[PBEsol] Al2BP3 (C222_1, #20), C2221 ordered phase: mass density = 2.564 g/cc, avg. NN distance r_NN = 2.122 angstrom, length of lattice vector a = 5.231 angstrom, b lattice parameter = 15.24 angstrom, length of lattice vector c = 5.123 angstrom
[PBE] rock-salt LaP (Fm-3m): mass density = 5.100 g/cc, avg. NN distance r_NN = 3.024 angstrom, length of lattice vector a = 6.048 angstrom, ⟨d_NN⟩ (P site, 6-fold coordination) = 3.024 angstrom; vs observed: density = 5.157 g/cm³ (X-ray), a = 6.01 Å (rock-salt)
[r²SCAN] PbFI (P4/nmm) (remark: doubtful): mass density = 7.094 g/cc, length of lattice vector c = 9.292 angstrom; vs observed: a = 4.235, c = 8.81 Å (PbFCl type)
[PBEsol] MnCo2NiB4 (Pm, #6): mass density = 7.418 g/cc, avg. NN distance r_NN = 1.957 angstrom, length of lattice vector a = 3.934 angstrom, b lattice parameter = 3.016 angstrom, length of lattice vector c = 5.184 angstrom, lattice angle β of the conventional cell = 91.10 degrees
[PBEsol] CaPbTi2O6 (Pmm2, #25): mass density = 5.772 g/cc, avg. NN distance r_NN = 1.964 angstrom, length of lattice vector a = 3.758 angstrom, b lattice parameter = 7.595 angstrom, ⟨d_NN⟩ (Ca site, 12-fold coordination) = 2.764 angstrom
[PBEsol] LiAg2As (Fm-3m): mass density = 7.585 g/cc, avg. NN distance r_NN = 2.766 angstrom, length of lattice vector a = 6.388 angstrom, ⟨d_NN⟩ (As site, 8-fold coordination) = 2.766 angstrom
[PBEsol] K2WAgBr6 (Fm-3m): mass density = 4.778 g/cc, avg. NN distance r_NN = 2.801 angstrom, length of lattice vector a = 10.57 angstrom, ⟨d_NN⟩ (W site, 6-fold coordination) = 2.542 angstrom
[PBE] MnMo3 (R-3m): mass density = 9.647 g/cc, avg. NN distance r_NN = 2.667 angstrom, length of lattice vector a = 4.376 angstrom, length of lattice vector c = 10.67 angstrom, ⟨d_NN⟩ (Mn site, 8-fold coordination) = 2.676 angstrom